Formula, Space group, Case, Functional, "Q_Zr (Bader, single atom at r = 3.6 Å from the defect centre) [e]", "Q_O (Bader, single atom at r = 3.6 Å from the defect centre) [e]"
monoclinic ZrO2, P21/c, "Pb on Zr's site, charge 0", DFT (r2SCAN), 2.66, -1.30